{"compound": "Si(100)-2×1 fully terminated by H–Si–Si–H dimers", "system": "reaction Si-H* + SiHCl3 → Si-Cl* + SiH2Cl2 (ligand's swap with surface hydrogen), 1.18 nm² cell", "method": "rev-vdW-DF2//r²SCAN+rVV10", "remark": "not checked against measurements", "reactant adsorption energy (negative if bound) [eV]": -0.34, "reaction energy from separated reactants to separated products [eV]": -0.03, "ΔE_rxn from separated reactants to products still adsorbed on the surface [eV]": -0.29, "ΔE_des (gaseous product) [eV]": 0.26}